Simulation summary

Crystal; Symmetry; Theory; Result
lanthanum nickel nitride (La3NiN); Pnma, #62; r2SCAN; "N 2p orbital occupancy per atom 3.9; DOS-weighted average of E − EF over occupied N 2p states -2.79 eV"
MnCu8Zn2; P-1; r2SCAN; "Mn 3d orbital occupancy per atom 5.7; DOS-weighted average of E − EF over occupied Mn 3d states -3.25 eV; Cu 3d orbital occupancy per atom 9.8; DOS-weighted average of E − EF over occupied Cu 3d states -3.24 eV; Zn 3d orbital occupancy per atom 10; DOS-weighted average of E − EF over occupied Zn 3d states -7.72 eV"
6H-Ba3NdRu2O9; -; r2SCAN; "O 2p orbital occupancy per atom 5.0; oxygen 2p band centre (filled states only, valence band top at zero) -3.29 eV"
manganese rhodium antimonide (MnRhSb); F-43m, #216; r2SCAN; "Sb 5p orbital occupancy per atom 3.6; DOS-weighted average of E − EF over occupied Sb 5p states -3.64 eV"
CuFeAsO6; C2/c, #15; r2SCAN+U; "Cu 3d orbital occupancy per atom 9.1; copper 3d band centre (filled states only, valence band top at zero) -3.31 eV; Fe 3d orbital occupancy per atom 5.6; iron 3d band centre (filled states only, valence band top at zero) -5.29 eV; As 4s orbital occupancy per atom 0.6; arsenic 4s band centre (filled states only, valence band top at zero) -9.30 eV"
C5H6AuCl2N11; P-1, #2; r2SCAN+rVV10; "H 1s orbital occupancy per atom 0.6; hydrogen 1s band centre (filled states only, valence band top at zero) -5.46 eV; Cl 3p orbital occupancy per atom 5.0; chlorine 3p band centre (filled states only, valence band top at zero) -4.00 eV"
AgScNpSe4; Imma; r2SCAN+rVV10; "Se 4p orbital occupancy per atom 4.6; selenium 4p band centre (filled states only, valence band top at zero) -2.09 eV"
TlSr2Cu2AmO7; Pmm2, #25; r2SCAN+U; "Tl 6s orbital occupancy per atom 0.9; thallium 6s band centre (filled states only, valence band top at zero) -6.51 eV; Tl 6p orbital occupancy per atom 0.8; thallium 6p band centre (filled states only, valence band top at zero) -3.73 eV; Cu 3d orbital occupancy per atom 9.2; copper 3d band centre (filled states only, valence band top at zero) -4.73 eV"
LaYRu2Si2; P4mm; r2SCAN; "La 5d orbital occupancy per atom 2.3; DOS-weighted average of E − EF over occupied La 5d states -1.98 eV; La 4f orbital occupancy per atom 0.2; DOS-weighted average of E − EF over occupied La 4f states -1.63 eV; Y 4d orbital occupancy per atom 1.9; DOS-weighted average of E − EF over occupied Y 4d states -2.26 eV"
Sr2PdAu4Sn3 intermetallic; P-4m2, #115; r2SCAN; "Pd 4d orbital occupancy per atom 9.5; DOS-weighted average of E − EF over occupied Pd 4d states -2.10 eV; Au 5d orbital occupancy per atom 9.7; DOS-weighted average of E − EF over occupied Au 5d states -4.88 eV; Sn 5s orbital occupancy per atom 1.6; DOS-weighted average of E − EF over occupied Sn 5s states -7.54 eV"
SrMgIn11 intermetallic; C2/m, #12; r2SCAN; "In 5s orbital occupancy per atom 1.3; DOS-weighted average of E − EF over occupied In 5s states -4.87 eV; In 5p orbital occupancy per atom 2.0; DOS-weighted average of E − EF over occupied In 5p states -3.34 eV"
Y3Rh7Zn2 intermetallic; R-3m, #166; r2SCAN; "Y 4d orbital occupancy per atom 2.0; DOS-weighted average of E − EF over occupied Y 4d states -2.60 eV; Rh 4d orbital occupancy per atom 8.4; DOS-weighted average of E − EF over occupied Rh 4d states -2.61 eV; Zn 3d orbital occupancy per atom 9.9; DOS-weighted average of E − EF over occupied Zn 3d states -7.34 eV"